First-principles data

Calculations on one B atom on free-standing monolayer h-BN with a four-atom hole (one N and its three neighbours) whose 6 rim atoms are replaced by O (where it lands) with r2SCAN+rVV10 (remark: bonds of the sheet break open) yield a distance from the centre plane of the sheet of 1.11 Å, a B Bader charge of 0.70 e, a magnetic moment of B inside the projector-augmented-wave sphere of 0.30 Bohr magnetons, a shortest distance between the guest B and the O atoms of the sheet of 1.32 Å, a shortest distance from the guest B to the sheet's B of 1.65 Å and a max. atomic displacement (sheet) of 2.24 Å.
With r2SCAN+rVV10, we obtain for a defect-free freestanding 1H-WS<sub>2</sub> monolayer with one B atom on it (at the saddle point for passage through the sheet) (remark: bonds of the sheet break open) a distance from the centre plane of the sheet of 0.75 Å, a B Bader charge of 0.49 e, a magnetic moment of B inside the projector-augmented-wave sphere of 0.00 Bohr magnetons, a shortest distance between the guest B and the S atoms of the sheet of 1.84 Å, a shortest distance between the guest B and the W atoms of the sheet of 2.05 Å and a max. atomic displacement (sheet) of 0.45 Å.
With r2SCAN+rVV10, we obtain for one H atom on free-standing graphene with a divacancy rebuilt as three pentagons and three heptagons (at the saddle point for passage through the sheet) (remark: bonds of the sheet break open) a distance from the centre plane of the sheet of 0.00 Å, a H Bader charge of -0.07 e, a magnetic moment of H inside the projector-augmented-wave sphere of 0.00 Bohr magnetons, a shortest distance between the guest H and the C atoms of the sheet of 1.16 Å, a max. atomic displacement (sheet) of 0.41 Å and a ΔE<sub>def</sub> of the membrane of 2.20 eV.
Calculations on one N atom on free-standing graphene with a four-atom hole (one C and its three neighbours) (as landed) with r2SCAN+rVV10 (remark: bonds of the sheet break open) yield a distance from the centre plane of the sheet of 0.00 Å, a N Bader charge of -1.31 e, a magnetic moment of N inside the projector-augmented-wave sphere of 0.00 Bohr magnetons, a shortest distance between the guest N and the C atoms of the sheet of 1.33 Å, a max. atomic displacement (sheet) of 0.29 Å and a net magnetic moment of 0.00 Bohr magnetons.
With r2SCAN+rVV10, we obtain for isolated Zr atom on substrate-free 1H-MoSe<sub>2</sub> single layer with two side-by-side through-thickness Se divacancies (adsorbed state, relaxed) (remark: this method missed its lab check) an absolute out-of-plane displacement from the sheet mid-plane of 1.82 Å.
Calculations on one Ar atom on free-standing graphene with a 16-atom hole (four rings, fused as in pyrene) whose 10 rim atoms are replaced by O (physisorbed configuration) with r2SCAN+rVV10 yield a distance from the centre plane of the sheet of 1.55 Å, a lateral distance d<sub>lat</sub> to the centre of the defect of 1.67 Å, an Ar Bader charge of 0.00 e, a shortest distance between the guest Ar and the O atoms of the sheet of 3.42 Å, a max. atomic displacement (sheet) of 0.00 Å and a net magnetic moment of 0.00 Bohr magnetons.
Calculations on free-standing monolayer h-BN with a four-atom hole (one N and its three neighbours) whose 6 rim atoms are O-substituted, plus one adsorbed Pb atom (adsorbed state, relaxed) with r2SCAN+rVV10 (remark: this method missed its lab check) yield an absolute out-of-plane displacement from the sheet mid-plane of 2.45 Å.
With r2SCAN+rVV10, we obtain for one Pt atom on free-standing pristine monolayer 1H-WSe2, at 6% biaxial tension (at the transition state for passing through) an absolute out-of-plane displacement from the sheet mid-plane of 1.00 Å, a Bader charge on the Pt atom of -0.41 e, a Pt magnetic moment (Hirshfeld) of 0.00 Bohr magnetons, a total spin magnetic moment of 0.0 Bohr magnetons, a nearest-neighbor Pt–Se distance of 2.42 Å and a nearest-neighbor Pt–W distance of 2.47 Å.
With r2SCAN+rVV10, we obtain for a single Se atom on free-standing graphene with a six-atom, one-ring hole whose 6 edge atoms are each terminated by one H (as landed) a distance from the centre plane of the sheet of 2.09 Å, a Se Bader charge of -0.05 e, a magnetic moment of Se inside the projector-augmented-wave sphere of 0.00 Bohr magnetons, a shortest distance between the guest Se and the C atoms of the sheet of 2.01 Å, a max. atomic displacement (sheet) of 0.49 Å and a net magnetic moment of 0.00 Bohr magnetons.
Calculations on single Nb atom on freestanding monolayer 1H-WS<sub>2</sub> with one W and its six coordinating S atoms removed (TS for passing through the sheet) with r2SCAN+rVV10 yield an absolute out-of-plane displacement from the sheet mid-plane of 0.43 Å, a Bader charge on the Nb atom of 0.87 e, a Nb magnetic moment (Hirshfeld) of 0.25 Bohr magnetons, a total spin magnetic moment of 1 Bohr magnetons, a nearest-neighbor Nb–W distance of 2.93 Å and an energy penalty for distorting the sheet of 0.78 eV.